According to PBEsol, a neutral Nb vacancy (site 2 of 4) in Nb4WCr3N4 (P4mm) (48-atom cell) has an electronic DOS in a window of about ±0.4 eV centered on the Fermi energy of 0.430 states/eV per atom.
According to r2SCAN, Hf substituting for Zr (next to 2 N and 2 Ru) in Zr4RuN2 (Cmcm) (1 in 16) has an electronic DOS in a window of about ±0.4 eV centered on the Fermi energy of 0.449 states/eV per atom.
At the HSE03 level, Mg$_{3}$Zr$_{4}$(0001) surface (P6$_{3}$/m) (7.5-Å-thick slab) shows a calculated band gap of 0.00 eV.
At the optB88-vdW level, a (001)-oriented slab of VMo$_{11}$ (thickness ≈ 13 Å, indexed as {110} in the underlying cubic cell) shows an electron work function of 4.99 eV.
At the r2SCAN level, indium at the mercury position in FrLiHgS$_{2}$ (I$\bar{4}$m2) (x_In = 20%) shows a unit-cell parameter a of 4.343 Å, a unit cell dimension c of 14.54 Å, an average distance from the impurity site to the 4 nearest atoms of 2.477 Å and a per-atom volume change ΔV/V$_{0}$ of 2.538 %.
At the HSE06 level, ordered CaS$_{0.8}$Se$_{0.2}$(100) surface (C2/m) (11.6-Å-thick slab) shows a surface energy γ of 1.31 J/m^2.
According to r2SCAN, oxygen at the nitrogen position in Zr$_{3}$GeN (Cmcm) (1 in every 6 substituted) has an electronic DOS in a window of about ±0.4 eV centered on the Fermi energy of 0.415 states/eV per atom.
According to PBEsol, bismuth at the germanium position (site 2 of 2) in MgSnGe$_{2}$O$_{6}$ (R3) (1 in every 8 substituted) has a calculated largest energy gap near the Fermi level of 1.927 eV and a calculated energy gap between occupied and unoccupied states of 0.000 eV.